r2SCAN predicts that tetragonal BaSrCu2O4 (space group P4/mmm) has a magnetic moment of 0.00 μB/atom.

r2SCAN gives hexagonal Hf2CP (space group P63/mmc) a field gradient Vzz (Hf) of -4.71 ×10²¹ V/m², a field gradient's asymmetry (Hf) of 0.00, a quadrupole coupling size (Hf) of 384 MHz, a highest NQR line (Hf) of 82.2 MHz, a field gradient Vzz (C) of 0.25 ×10²¹ V/m² and a field gradient's asymmetry (C) of 0.00.